{"compound": "Ag7Nb8O24", "space_group": "Pm", "method": "DFT-r2SCAN", "calculated band gap [eV]": 0.0}
{"compound": "NbCs4SbS3", "space_group": "R3m", "method": "r²SCAN+rVV10", "calculated band gap [eV]": 1.5}
{"compound": "Sc2BaO", "space_group": "Pm", "method": "DFT-r2SCAN", "calculated band gap [eV]": 0.0}
{"compound": "Ca3Li4Si2N6", "space_group": "C2/m", "method": "DFT-r2SCAN", "calculated band gap [eV]": 3.0}
{"compound": "GeTe", "space_group": "Pnma", "observed": "GeTe (R3m): optical gap 0.8 eV (crystalline, approximate absorption edge, probably Burstein-shifted above the true gap)", "method": "DFT-HSE06", "calculated band gap [eV]": 0.5}
{"compound": "Zn3MoN4", "space_group": "Pnma", "method": "DFT-HSE06", "calculated band gap [eV]": 3.0}
{"compound": "W2NiLa6O13Cl5", "space_group": "P-1", "method": "DFT-HSE06", "calculated band gap [eV]": 1.8}
{"compound": "CdCu2GeSe2S2", "space_group": "C2", "method": "DFT-HSE06", "calculated band gap [eV]": 1.2}
{"compound": "LaCo2Al9", "space_group": "I41/amd", "method": "DFT-r2SCAN", "calculated band gap [eV]": 0.0}
{"compound": "TcSi23O48", "space_group": "C2", "method": "PBE0", "calculated band gap [eV]": 3.7}
{"compound": "Sc2Co3Al", "space_group": "P63/mmc", "method": "DFT-r2SCAN", "calculated band gap [eV]": 0.0}
{"compound": "MgScCrS4", "space_group": "Imma", "method": "DFT-r2SCAN", "calculated band gap [eV]": 1.7}
{"compound": "Pa3Cs3As2P4", "space_group": "P-3m1", "method": "DFT-r2SCAN", "calculated band gap [eV]": 1.4}
{"compound": "N8O16ClF48P7", "space_group": "Cmmm", "method": "HSE06+D3", "calculated band gap [eV]": 3.7}
{"compound": "pyrochlore Gd2Pb2O7", "method": "DFT-HSE06", "calculated band gap [eV]": 2.3}
{"compound": "LiTeO3", "space_group": "R3", "method": "r²SCAN+rVV10", "calculated band gap [eV]": 1.8}